Sn replacing Al (Sn_Al) in trigonal AgSb2AlTe5 in P3m1 (1 of 4 replaced) was studied in rev-vdW-DF2, where its density of states within about 0.4 eV of the Fermi energy equals 0.281 states/eV per atom.